Formula  Space group  Functional  Largest atomic moment [μB]  Magnetisation [T]  Size of the spin polarisation at Fermi level [%]
LiNiO2  I41/amd  r2SCAN+U  1.19  0.35  100